DFT results

Within DFT-HSE06, a Mo dopant on an Al site in 2H-aluminum nitride (charge 0, spin 1/2, about Cs symmetry, nucleus: Mo with 5 N at 1.98 to 2.63 Å, part of the defect and with the most spin) (remark: transition-metal guests' couplings missed their lab check; the ground state is unsure; the orbital term is left out, and may be large) is found to have a ⁹⁵Mo principal hyperfine coupling constant of smallest magnitude of 46.0 MHz, an intermediate-magnitude principal value of the ⁹⁵Mo hyperfine tensor of 52.2 MHz, a largest-magnitude principal value of the ⁹⁵Mo hyperfine tensor of 129 MHz and a core-polarisation component of the molybdenum-95 isotropic hyperfine interaction of 15.5 MHz.